DFT results

r2SCAN+U predicts that VMoO2 (Pc) has an electron density-of-states effective mass of 1.2 mₑ, an effective conduction band density of states (300 K) of 3.3e+19 cm^-3, a splitting between the lowest CB and the next like-spin CB of 0.74 eV, an effective mass of holes of 0.73 mₑ, a hole DOS mass m$_{dh}$ of 2.6 mₑ and a N$_v$ at 300 K of 1.1e+20 cm^-3.
DFT (r2SCAN) predicts that MgCu (R$\bar{3}$m) has a L* of 88, an a* coordinate in CIELAB color space of 3, a b* (CIELAB color) of 7 and a CIELAB chroma C* of 7.
r2SCAN+rVV10 predicts that TlYCl$_6$ (R$\bar{3}$) has a minimum thallium–chlorine bond distance d$_{min}$ of 2.60 Å and a minimum yttrium–chlorine bond distance d$_{min}$ of 2.65 Å.
DFT (r2SCAN) gives Cu$_3$Au$_{12}$In (P4/mmm) a D(E$_F$) of 0.31 per eV per atom.
r2SCAN+rVV10 predicts that C$_{33}$H$_{33}$Fe$_3$MoO$_3$P$_3$ (R3) has an electron density-of-states effective mass of 5.0 mₑ, an effective conduction band density of states (300 K) of 2.8e+20 cm^-3, an energy separation between the two lowest conduction bands of 0.00 eV, a hole DOS mass m$_{dh}$ of 40 mₑ, a N$_v$ at 300 K of 6.4e+21 cm^-3 and an energy separation between the two highest valence bands of 0.00 eV.
hybrid DFT (HSE06) gives Ba2YSe3 (C2/m) a computed energy gap of 0.0 eV.
hybrid DFT (HSE06) gives Sr$_3$Mn$_2$VO$_9$ (P2/c) a computed energy gap of 1.3 eV.
r2SCAN+rVV10 gives Ba$_{12}$CuAu$_5$ (C2/m) an enthalpy of formation of -0.4 eV per atom.
DFT (r2SCAN) gives Sr2NiGa7 (P-4m2) an imaginary dielectric function ε$_2$ (interband only) at 3 eV of 15 and an imaginary dielectric function ε$_2$ (interband only) at 5 eV of 6.7.
DFT (r2SCAN) predicts that La$_5$MgIr$_3$O$_{16}$ (P$\bar{1}$) has a La 5d orbital occupancy per atom of 1.1, a mean energy of the filled lanthanum 5d states measured from the valence band edge of -3.84 eV, a La 4f orbital occupancy per atom of 0.2, a mean energy of the filled lanthanum 4f states measured from the valence band edge of -2.84 eV, an Ir 5d orbital occupancy per atom of 6.3 and a mean energy of the filled iridium 5d states measured from the valence band edge of -4.78 eV.
DFT (r2SCAN) predicts that Y$_4$PtS$_3$ (Cmmm) has a C11 of 138 GPa, a C12 of 43.0 GPa, a C13 of 76.6 GPa, a C22 of 167 GPa, a C23 of 33.0 GPa and a C33 of 151 GPa.
r2SCAN+rVV10 predicts that C$_{16}$H$_{14}$N$_2$OS (P2$_1$) has an electron effective mass in a direction tilted 10 degrees from the a axis of 14 mₑ and an electron effective mass along the b axis of 20 mₑ.